First-principles data

* SiMe4 adsorbed on Ir(111), with a quarter layer of O in fcc hollows (2×2), coverage 0.98 per nm², intact: r²SCAN+rVV10 (remark: not checked against measurements) E_slab+ads − E_slab − E_ads,free -0.76 eV
* NO(ads) layer on HfSi(210) (Si-term., b < c < a), 1.07 nm² cell: r²SCAN+rVV10//rev-vdW-DF2 (remark: not checked against measurements; at best metastable in rev-vdW-DF2; may be too high, as it was run without spin) mean energy of adsorption per adsorbed species at 7.5 nm⁻² (more negative = stronger binding, zero = unbound) -2.72 eV
* the reaction MoOI3* → MoOI2* + I* on Si-terminated tetragonal MoSi2(112): optB88-vdW//rev-vdW-DF2 (remark: the same calculation in rev-vdW-DF2 missed its lab check; the saddle has no imaginary mode on a rigid slab; the barrier may be too low, as DFT didn't follow the whole path) activation energy (Ea) relative to the adsorbed reactant state 0.31 eV
* Zr(NMe2)4 adsorbed on bare Co(0001), coverage 0.68 per nm², intact: rev-vdW-DF2 shortest Zr(adsorbate)-Co(surface) bond length 2.59 Å
* 2H-WSe2 [P63/mmc], Cl on Se's site: r²SCAN+rVV10 with HSE06 band edges (remark: a further charge may be stable; this method missed its lab check) most positive stable charge state 1 e, lower end of the stable charge-state range 0.00 e
* tetragonal O4 Si1 Zr1 [I4₁/amd], point defect Y_Zr, in its lowest form at each charge: DD-r²SCAN (remark: not checked against measurements) relaxation volume at charge +1, Fermi level at the top of the valence band 10.7 Å^3, trace of the relaxation volume tensor for q = +1, EF at the CBM 15.0 Å^3
* Si(100)-(2×1):H, one H per surface dimer atom, reaction Si-H* + AlEt3 → Si-AlEt2* + C2H6 (ligand exchange on a hydrogen-ended surface), 1.18 nm² cell: rev-vdW-DF2//r²SCAN+rVV10 (remark: not checked against measurements) adsorption energy of the reactant before it reacts (negative values mean binding) -0.67 eV, reaction energy after desorption of the gaseous product, relative to the separated reactants -0.93 eV, reaction energy from separated reactants to adsorbed products, before desorption -1.14 eV, product desorption energy 0.20 eV
* beta-Ga2O3 [C2/m], Zn on Ga's site, charge 0, spin 1/2, on the Ga site with 4 O at a mean 1.84 Å, about Cs symmetry, nucleus: Ga with 6 O at 1.93 to 2.14 Å, 4.7 Å from the atom with the most spin, mean of 2 alike: r²SCAN on HSE06 geometries (remark: the isotropic part lacks core polarization; in a test radical the isotropic part was over 25% off the all-electron value) Fermi contact term for ⁶⁹Ga -5.37 MHz, ⁶⁹Ga anisotropic hyperfine parameter b (A∥ = a + 2b) 0.38 MHz
* O substituting for N at the 180° domain wall on (213̄0) in wurtzite GaN, an IDB* with a kink every 2½ cells, whose step moves those kinks, charge +1, one defect per 87 Å² of wall: r²SCAN on r²SCAN+rVV10 geometries (remark: not checked against measurements) intrinsic domain-wall motion barrier (no defect) for the same wall area 1.135 eV
* gas-phase reaction W2Cl10 → 2 WCl5: rev-vdW-DF2//PBE0-D3(BJ) (remark: not checked against measurements; spin-orbit coupling is treated only roughly; a ground state's spin is unsure) enthalpy change of dissociation at 298 K 59.0 kJ mol⁻¹
* pristine α-MoO₃(010), ligand transfer O* + NbF5 → O-NbF4* + F*, which hands F to a top Mo atom (originally bonded to 6 O), 1.29 nm² cell: HSE06-D3(BJ)//r²SCAN+rVV10 (remark: not checked against measurements; the slab may be too thin) ΔE_ads before reaction (negative if bound) -0.61 eV, reaction energy referenced to the separated reactants 0.24 eV, reaction energy from the separated reactants to the product, at the best site found -0.11 eV
* N + Ni system (two neutral atoms in free space), lowest electronic state found, positive if the Ni end is positive: scalar-relativistic r²SCAN dipole moment with the atoms 0.4 Å apart -1.15 D, dipole moment with the atoms 0.45 Å apart 0.02 D, dipole moment with the atoms 0.5 Å apart -0.35 D, dipole moment with the atoms 0.6 Å apart -0.99 D, dipole moment with the atoms 0.7 Å apart -1.16 D, dipole moment with the atoms 0.8 Å apart -1.04 D
* a-SiBCN containing 8 at.% H (Si₂₈B₂₄N₅₄C₈H₁₀ cell), reaction Si-N + H2 → Si-H + H-N of one molecule with one Si-N bond, at one 1.75 Å bond picked as typical, with the attacked Si bonded to 4 N, and the leaving N to 1 B and 2 Si at angles of 109° and 129° to the bond, at the transition state: r²SCAN+rVV10 (remark: the glass is a bond-switching model; the attacked bond doesn't fully break) imaginary frequency ωi of the unstable mode in an otherwise rigid glass 959 cm⁻¹, separation between the Si under attack and the departing N 1.86 Å, distance between the attacked Si and the attacking H of the molecule 2.12 Å, distance of the transferred hydrogen from the incoming molecule's attacking hydrogen 1.02 Å, distance d(N–H) between the leaving and transferred atoms 1.24 Å
* baddeleyite-type HfO₂, point defect Ru_Hf, net spin 1 μB at charge -3 and 0 μB at charge -4, in a metastable form at charge -3: HSE06 (remark: one charge is never the lowest (negative U); a lower electronic state was found; the carrier changes its orbital on the way; one vibration describes it poorly; such barriers missed their lab check, and real ones can be far lower) classical barrier for electron capture at charge state -3 (configuration-coordinate diagram) 0.25 eV, Marcus electron-capture barrier, q = -3 0.09 eV
* amorphous In-Ga-Zn-O (In:Ga:Zn = 1:3:6), O atom (bonded to 1 In, 1 Ga and 2 Zn; 2.84 Å from the defect) at an O vacancy holding one H (charge -1; as H on metal; the missing O was bonded to 1 In, 1 Ga and 2 Zn; nearest metals Ga at 1.9 Å, Zn at 2.0 Å, Zn at 2.3 Å, In at 2.9 Å and Zn at 3.5 Å): r2SCAN (remark: not checked against measurements; a learned potential made the glass; it may ionize in a larger cell; metals trap two of the electrons, and in HSE06 such forms are almost never as stable as charge +1; without the cell's charged background, about 0.2 eV higher per unit of positive charge; with the core hole its sign may differ) O 1s binding energy shift in the initial-state approximation, relative to the O mean in the pristine film -0.07 eV, O 1s binding energy shift in the initial-state approximation, relative to the same atom without the defect -0.07 eV
* bare Cu(111) surface, full inhibitor layer of (dimethylamino)dimethyl(octyl)silane (bound by SiMe2(nOct)(NMe2) → SiC12H28N* + ½ H2), 1.48 nm² cell, 1.3 molecules per nm²: rev-vdW-DF2//r²SCAN+rVV10 (remark: r2SCAN+rVV10 missed its lab check on layers' densities and losses) mean energy of reaction per molecule -0.55 eV, reaction energy for refilling the vacancy left by the most weakly bound molecule -0.60 eV
* AbA-CbC-stacked bilayer of Janus WSSe (Se-W-S, bottom to top) on WSe₂, sites lettered from the bottom, anions in capitals, strained to a common lattice: rev-vdW-DF2 (remark: not checked against measurements) change in electrostatic potential from the bottom vacuum to the top vacuum -704.4 mV, interlayer shear mode (SM) frequency for rigid layers 9.5 cm⁻¹, interlayer breathing mode frequency in the rigid-layer approximation 24.0 cm⁻¹
* hydroxylated α-cristobalite SiO₂(101) with 4.9 single silanols per nm², reaction O-Zr(NMe2)3* + H → O-Zr(NMe2)2* + HNMe2 (ligand's removal by a hydrogen atom; following O-H* + Zr(NMe2)4 → O-Zr(NMe2)3* + HNMe2; the grafted Zr is bonded to one O and one OH of the surface), 1.63 nm² cell: HSE06-D3(BJ)//r²SCAN+rVV10 (remark: not checked against measurements; other bonds change too) reaction energy after desorption of the gaseous product, relative to the separated reactants -0.96 eV, reaction energy from separated reactants to adsorbed products, before desorption -1.65 eV, product desorption energy 0.68 eV
* loss of a C atom from CHC* to the Co/Si-terminated CoSi₂(110) surface, leaving CH* + C*: harmonic transition-state theory on RPBE//rev-vdW-DF2 log10(k1/s⁻¹), forward step, T = 200 °C -5.7, log10(k1/s⁻¹), forward step, T = 300 °C -2.5, log10(k1/s⁻¹), forward step, T = 400 °C -0.2, lg(k_rev/s⁻¹) at 300 °C, site-normalised, unit coverages -1.5
* InGaZnO4 [P2/m], Al on Ga's site next to interstitial H, Ga and Zn ordered in rows, charge +1, C1 but nearly Cs symmetry, atom: the defect's H, with 1 O as neighbours: r2SCAN H...O separation to the closest acceptor toward which the O-H bond is directed 2.11 Å, O···O distance to the nearest acceptor that the O–H bond points toward 2.8 Å, ∠O–H···O (nearest acceptor faced by O–H) 127 °
* gas-phase dissociative electron attachment e⁻ + InMeF(dmp) → InF(dmp) + CH3⁻, dmp: 3-dimethylaminopropyl: ωB97M-V//ωB97X-D3(BJ) (remark: not checked against measurements) minimum energy thermochemically required for the reaction at 0 K 2.75 eV
* gas-phase reaction Zr(N(CH3)2)3Cp → ZrH(N(CH3)2)2Cp + CH3NCH2: optB88-vdW//PBE0-D3(BJ) (remark: the same calculation in ωB97M-V missed its lab check on main-group barriers; the saddle lies below the separated products) transition-state enthalpy relative to reactants at 298 K, one step 170.8 kJ mol⁻¹
* amorphous Ga-Zn oxide (Ga:Zn = 1:5), O atom (bonded to 1 Ga and 2 Zn; to 1 Ga and 3 Zn without the defect; 3.91 Å from the defect) at an O vacancy (charge +2; the missing O was bonded to 4 Zn; nearest metals Zn at 2.3 Å, Zn at 2.7 Å, Zn at 2.8 Å, Zn at 3.4 Å and Zn at 3.7 Å): r2SCAN (remark: such values missed their lab check; a learned potential made the glass) NQCC C_Q for ¹⁷O -4.09 MHz, electric field gradient asymmetry parameter 0.85
* amorphous Al₂O₃ bearing 7.2 fluorine atoms per square nanometer, Al atom (bonded to 2 C, and to F of the surface) of intact adsorbed AlMe3, coverage 0.90 per nm²: r²SCAN ΔSCF on r²SCAN+rVV10 geometries (remark: its lab check passed, but had no case like this; one small patch, and a learned potential made the glass; the surface is metastable, as it has a lower form; partly dissociated, with a bond stretched by over 18%; at best metastable, as a reacted form is lower; a bond of the surface opens) Al 2p3/2 binding energy shift relative to the substrate peak -0.53 eV, initial-state part of BE(Al 2p3/2) − BE(substrate Al 2p3/2) -0.70 eV, final-state contribution to the Al 2p3/2 core-level shift relative to the substrate peak 0.17 eV
* pristine (100) surface of TiN, reaction [C4H9S]* + MoO2Br2 → Br* + [C4H9S]MoO2Br at a full inhibitor layer of butanethiol (bound by BuSH → C4H9S* + ½ H2; 5.6 per nm²), 1.78 nm² cell, gas at 10 Pa: transition-state theory on r²SCAN+rVV10 (remark: not checked against measurements; from a constrained structure, not a true saddle; other bonds change too; the reference layer relaxed to a lower form; the top may be a constrained point on the way into the layer; with estimated vibrations) lg(r_net / s⁻¹) per site, competing pathways excluded, T = 250 °C -16.3, lg(r_net / s⁻¹) per site, competing pathways excluded, T = 400 °C -12.8, lg(r_net / s⁻¹) per site, competing pathways excluded, T = 550 °C -10.5
* 3C-Ag, Bᵢ diffusion, path: the lowest for long-range travel: PBEsol (remark: this method missed its lab check) migration volume (positive if pressure raises the barrier) 3.3 Å^3, dE_m/dε for in-plane biaxial strain, (111) plane (ε > 0 in tension, min. over orientations) -124 meV/%, maximum ∂Em/∂ε_biax over orientations, (111) plane, tensile strain positive 69 meV/%, minimum strain derivative of the migration barrier over orientations, uniaxial stress along [100] (tensile strain positive) -32 meV/%, maximum strain derivative of the migration barrier over orientations, uniaxial stress along [100] (tensile strain positive) 52 meV/%
* Cr3Si-type Mo₃Sn, r2SCAN structure: r2SCAN ρ₀ × λ, isotropic constant electron mean free path 9.85 ×10⁻¹⁶ Ω m²
* solution-phase reaction HCl + In(OH)₂(OGa(OH)₂(H₂O))(H₂O) → Ga(OH)₃(H₂O) + InCl(OH)₂(H₂O) (H2O solvent), undissociated molecules at 1 mol/L in pure water, no explicit solvent: r²SCAN-D4/SMD//B3LYP-D4 (remark: checked against only a few measurements) free-energy change ΔG from reactants to products at 25 °C -50.2 kJ mol⁻¹
* amorphous Ga-Zn oxide (Ga:Zn = 1:1), O atom (bonded to 2 Ga and 2 Zn at 1.85 to 2.46 Å), defect-free, quenched sample 1: r2SCAN (remark: such values missed their lab check; a learned potential made the glass) NQCC C_Q for ¹⁷O -2.96 MHz, electric field gradient asymmetry parameter 0.73
* reaction ZnH(NiPr₂)(g) + e⁻ → ZnH⁺(g) + NiPr₂(g) + 2e⁻: r²SCAN-D4//ωB97X-D3(BJ) (remark: not checked against measurements) minimum energy thermochemically required for the reaction at 0 K 11.01 eV
* gas-phase dissociation GeMe2(NH2)2 → GeMe(NH2)2 + CH3: ωB97M-V//ωB97X-D3(BJ) (remark: not checked against measurements) ΔE_diss(0 K) 3.33 eV
* adsorbed copper cluster of 6 atoms on the clean Ta-terminated θ-TaN(0001) surface, lowest form found, unreacted with the surface: r²SCAN+rVV10 (remark: this method missed its lab check; a larger cell may hold a lower, longer shape; the program warned about an electronic state; the slab's magnetism may be an artefact) energy gain per atom on clustering of isolated adatoms (positive if clustering is favorable) 0.21 eV, reaction energy for cluster(N) → cluster(N−1) + isolated adatom, all adsorbed 0.32 eV, formation energy per atom relative to the bulk metal -0.25 eV, binding energy per atom relative to free atoms (positive = bound) 4.39 eV, E_frag (4 + 2 atoms, fragments adsorbed) 0.58 eV, E_frag (3 + 3 atoms, fragments adsorbed) 0.57 eV